Calculated properties

## NaBaClF2 (#99)
r2SCAN+SOC results
energy separation of the spin-split valence bands: 0.00 meV
CB spin splitting: 0.00 meV
conduction band spin splitting parameter α_c: 0.06 eV Å

## Ca6ThTe8 (#225)
r2SCAN+SOC results
energy separation of the spin-split valence bands: 0.00 meV
α (VB spin splitting): 0.00 eV Å
conduction-band split-off energy: 0.081 eV
CB spin splitting: 0.00 meV
conduction band spin splitting parameter α_c: 0.00 eV Å

## Na3AlV2O8 (#164)
r2SCAN+SOC results
energy separation of the spin-split valence bands: 0.00 meV
α (VB spin splitting): 0.00 eV Å
CB spin splitting: 0.00 meV
conduction band spin splitting parameter α_c: 0.00 eV Å

## Y2CuAuO4 (#187)
r2SCAN+SOC results
energy separation of the spin-split valence bands: 12 meV
CB spin splitting: 0.00 meV
conduction band spin splitting parameter α_c: 0.07 eV Å

## Ca(N3)2 (#70)
r2SCAN+SOC results
energy separation of the spin-split valence bands: 0.00 meV
α (VB spin splitting): 0.00 eV Å
CB spin splitting: 0.00 meV
conduction band spin splitting parameter α_c: 0.00 eV Å

## Rb2Pb2Ti2O7 (P-3m1)
r2SCAN+SOC results
energy separation of the spin-split valence bands: 0.00 meV
α (VB spin splitting): 0.00 eV Å
CB spin splitting: 0.00 meV
conduction band spin splitting parameter α_c: 0.00 eV Å

## α-cristobalite GeO2 (#92)
r2SCAN+SOC results
energy separation of the spin-split valence bands: 0.00 meV
CB spin splitting: 0.00 meV

## Cs2YGaI6 (Fm-3m)
r2SCAN+SOC results
energy separation of the spin-split valence bands: 0.00 meV
α (VB spin splitting): 0.00 eV Å
CB spin splitting: 0.00 meV
conduction band spin splitting parameter α_c: 0.00 eV Å